Simulation summary

crystal & space group & case & measured & method & remark & result \\
\hline
TlPrTe2 & R-3m, no. 166 & - & density = 6.76 g/cm³ (α-NaFeO2 type, X-ray density) & r2SCAN+rVV10 & 4f levels left out & E_above_hull 0.0 meV per atom; mass density 6.86 g cm⁻³; formation enthalpy with spin-orbit coupling -1.216 eV/atom \\
cubic Laves phase CuBe2 & - & conduction electrons & - & r2SCAN + SOC & The undoped crystal's own electrons and holes change the coefficient by 10 μV/K or more up to 10²¹ per cm³ at 300 K, up to 10²¹ at 600 K and up to 10²¹ at 900 K, and the second set's often at heavier doping and lower temperature too. Those values hang on the overlap, and on giving electrons and holes the same relaxation time. r2SCAN can close a real gap & thermopower S with 1e+18 carriers/cm³ at 600 K -1 uV/K; thermopower S with 1e+19 carriers/cm³ at 600 K -1 uV/K; thermopower S with 1e+20 carriers/cm³ at 600 K -1 uV/K; thermopower S with 1e+21 carriers/cm³ at 600 K -2 uV/K \\
MgBeSi2P4 & I-4 & - & - & DFT (r2SCAN) & - & upper limit of the phonon spectrum 543 cm^-1; highest zone-centre LO frequency 543 cm^-1; mean phonon frequency 331 cm^-1; equivalent Debye temperature for the first phonon frequency moment 635 K; largest phonon band gap 0 cm^-1; zero-point vibrational energy (ZPVE) 61.5 meV per atom \\
Cu2MnSiTe4 & I-42m, no. 121 & at 600 K & - & r2SCAN+rVV10 & - & single-grain lattice thermal conductivity κl (a axis, 100 nm grain) 1.8 W/m·K; intragrain lattice thermal conductivity along b for a grain size of 100 nm 1.8 W/m·K; intragranular κ_lat along the c axis (grain size 100 nm) 1.4 W/m·K \\
Ba2SrTi3O9 & Cmm2, no. 35 & p-type carriers & - & r2SCAN + SOC & - & thermopower S with 1e+18 carriers/cm³ at 600 K 721 uV/K; thermopower S with 1e+19 carriers/cm³ at 600 K 523 uV/K; thermopower S with 1e+20 carriers/cm³ at 600 K 326 uV/K; thermopower S with 1e+21 carriers/cm³ at 600 K 143 uV/K \\
RbSc(SeO3)2 & P6_3mc, no. 186 & - & - & DFT (r2SCAN) & - & E_above_hull 0.0 meV per atom; cohesive energy (E_coh) 4.58 eV/atom; mass density 3.80 g cm⁻³ \\
β-GaS & P63/mmc & - & - & r2SCAN+rVV10 & - & percentage change in lattice constant a for a volume change of 1% 0.14; axial strain εc (%) at a volume strain of 1% 0.71 \\
GeSiAsP & P3m1 & at 600 K & - & r2SCAN+rVV10 & - & lattice thermal conductivity 19 W/m·K; isotope-pure lattice thermal conductivity (LTC) 19 W/m·K; lattice thermal conductivity κL for 100 nm grains 9.9 W/m·K; lattice heat diffusivity 11 mm²/s; isochoric heat capacity Cv 1.79 MJ/(m³ K); heat-capacity-weighted anharmonic linewidth-to-frequency ratio in percent 0.95 \\
FeCr2SeS3 & Cm, no. 8 & at 600 K & - & DFT (r2SCAN) & - & a-axis lattice thermal conductivity 1.1 W/m·K; κL along b 2.0 W/m·K; κL,c 1.6 W/m·K \\
RbCr(SO4)2 & P-3, no. 147 & - & - & r2SCAN+U & - & F_vib(50 K) 92 meV per atom; F_vib(100 K) 90 meV per atom; F_vib(200 K) 80 meV per atom; F_vib(298 K) 64 meV per atom; F_vib(600 K) -15 meV per atom; F_vib(1000 K) -172 meV per atom \\
AuSbO3 & C2/m, no. 12 & p-type carriers & - & HSE06 + SOC & - & thermopower S with 1e+18 carriers/cm³ at 900 K -86 uV/K; thermopower S with 1e+19 carriers/cm³ at 900 K 214 uV/K; thermopower S with 1e+20 carriers/cm³ at 900 K 247 uV/K; thermopower S with 1e+21 carriers/cm³ at 900 K 94 uV/K \\
Bi6TiO8(PO4)2 & C2 & holes & - & r2SCAN + SOC & The holes are so heavy that they may hop rather than move in bands, which the calculation assumes & thermopower S with 1e+18 carriers/cm³ at room temperature 753 uV/K; thermopower S with 1e+19 carriers/cm³ at room temperature 554 uV/K; thermopower S with 1e+20 carriers/cm³ at room temperature 356 uV/K; thermopower S with 1e+21 carriers/cm³ at room temperature 159 uV/K \\
InSb2Se & C2/m, no. 12 & conduction electrons & - & HSE06 + SOC & - & thermopower S with 1e+18 carriers/cm³ at 600 K 1 uV/K; thermopower S with 1e+19 carriers/cm³ at 600 K -155 uV/K; thermopower S with 1e+20 carriers/cm³ at 600 K -164 uV/K; thermopower S with 1e+21 carriers/cm³ at 600 K -69 uV/K \\
BaZnOSe & Cmcm, no. 63 & - & - & DFT (r2SCAN) & - & heat capacity per unit mass at constant volume and 298 K 0.309 kJ/(kg K) \\
CaMg2Zn9 & R-3m, no. 166 & - & - & DFT (r2SCAN) & - & ħΩ_p 5.2 eV; vF,rms 0.79 ×10⁶ m/s; sum of the spin-up and spin-down DOS at the Fermi energy 0.27 per eV per atom; electron–phonon coupling constant λ 0.36; λtr 0.35; phonon energy at 50% of the integrated transport EPC strength λtr 15 meV \\
NiCoCrO4 & P4_122, no. 91 & - & - & r2SCAN+U & may be too low, without LO-TO splitting & upper limit of the phonon spectrum 677 cm^-1 \\
ZnInGaTeSe3 & P1, no. 1 & at 600 K & - & r2SCAN+rVV10 & - & single-grain lattice thermal conductivity κl (a axis, 100 nm grain) 1.5 W/m·K; intragrain lattice thermal conductivity along b for a grain size of 100 nm 1.5 W/m·K; intragranular κ_lat along the c axis (grain size 100 nm) 1.9 W/m·K \\
LaCoAl4 & Pmma, no. 51 & - & - & DFT (r2SCAN) & - & percentage change in lattice constant a for a volume change of 1% 0.34; percent change in lattice parameter b per 1% change in volume 0.23; axial strain εc (%) at a volume strain of 1% 0.43 \\
Pt4Si & P4/nmm, no. 129 & - & - & PBEsol + SOC & - & temperature coefficient of resistance (TCR) at room temperature 0.35 % per K; specific electrical resistance at 77 K 2.4 uOhm cm; 300 K resistivity of a 8 nm line along the most conductive of the three axes 23 uOhm cm; current-weighted electron mean free path at room temperature 11 nm; Drude relaxation time at room temperature 18 fs; electronic thermal conductivity LσT at room temperature (Wiedemann–Franz) 59 W/m·K \\
AgScCr2O8 & I-4m2, no. 119 & - & - & DFT (r2SCAN) & - & εs 19.6 \\
Ag2MgGeS4 & I-4, no. 82 & - & - & DFT (r2SCAN) & signs depend on the cell's orientation & EO coefficient r41 -2.51 pm/V; EO coefficient r63 -2.40 pm/V; EO coefficient r51 0.57 pm/V; EO coefficient r13 0.41 pm/V \\
GeB4O7 & Pmn2_1, no. 31 & - & - & DFT (r2SCAN) & - & longitudinal piezoelectric e constant maximised over direction 1.05 C/m²; effective d33 along the optimum direction 4.1 pC/N; maximum shear piezoelectric coefficient d 7.9 pC/N; magnitude of the piezoelectric charge constant under hydrostatic pressure 4.0 pC/N; maximum longitudinal piezoelectric voltage coefficient g33* 40.4 mV m/N; maximum piezoelectric coupling k² for the thickness mode 3.8 % \\
CrSbSe3 & P21/m & - & - & r2SCAN+rVV10 & - & average vibrational frequency of the chromium atoms 209 cm^-1; average vibrational frequency of the antimony atoms 116 cm^-1; average vibrational frequency of the selenium atoms 138 cm^-1 \\
Ba3MoO6 & C2/m, no. 12 & conduction electrons & - & r2SCAN + SOC & - & maximum PF/τ at room temperature with a Seebeck coefficient of at least 100 μV/K in magnitude 10 ×10¹⁰ W/(m K² s) \\
K2Nd2IrO7 & R-3c, no. 167 & - & - & r2SCAN and HSE06 & - & vibrational frequency with the highest IR intensity 374 cm^-1; maximum IR mode intensity 2650 km/mol; ΣI_IR 9717 km/mol; highest polar longitudinal optical phonon frequency 695 cm^-1 \\
K2AgVSe4 & Fddd, no. 70 & - & - & r2SCAN and r2SCAN+rVV10 & has imaginary modes & electronic dielectric constant 5.49; ε0 − ε∞ 2.86; refraction index 2.34; birefringence magnitude 0.335; below-gap reflectance 0.161; high-frequency polarizability α∞ 32.0 Å³ per formula unit \\
BaSi6N8 & Imm2 & at 600 K & - & DFT (r2SCAN) & - & frequency at 50% cumulative lattice thermal conductivity 172 cm^-1; frequency at 90% cumulative lattice thermal conductivity 438 cm^-1 \\
GdScO3 (gadolinium scandate) & Imma, no. 74 & - & - & DFT (r2SCAN) & has imaginary modes & most negative phonon frequency -123 cm^-1; upper limit of the phonon spectrum 713 cm^-1 \\
SrThBr6 & Pmma, no. 51 & - & - & r2SCAN and r2SCAN+rVV10 & - & εs 9.9 \\
C18H12N6O4Zn & C2, no. 5 & conduction electrons & - & r2SCAN + SOC & The electrons are so heavy that they may hop rather than move in bands, which the calculation assumes & thermopower S with 1e+18 carriers/cm³ at 600 K -746 uV/K; thermopower S with 1e+19 carriers/cm³ at 600 K -548 uV/K; thermopower S with 1e+20 carriers/cm³ at 600 K -349 uV/K; thermopower S with 1e+21 carriers/cm³ at 600 K -147 uV/K \\
HoIrSi3 & I4mm, no. 107 & - & - & hybrid DFT (HSE06) & - & ratio of a-axis electrical conductivity to relaxation time at room temperature without doping 410 ×10¹⁸ per Ω m s; ratio of a-axis electrical conductivity to relaxation time at 600 K without doping 410 ×10¹⁸ per Ω m s; ratio of a-axis electrical conductivity to relaxation time at 900 K without doping 410 ×10¹⁸ per Ω m s; σc/τ (undoped, 300 K) 420 ×10¹⁸ per Ω m s; σc/τ (undoped, 600 K) 410 ×10¹⁸ per Ω m s; σc/τ (undoped, 900 K) 410 ×10¹⁸ per Ω m s \\
rock-salt lead telluride & Fm-3m, no. 225 & - & - & r2SCAN+rVV10 & - & Pb RMS displacement per axis at 298 K 0.141 Å; Te RMS displacement per axis at 298 K 0.112 Å \\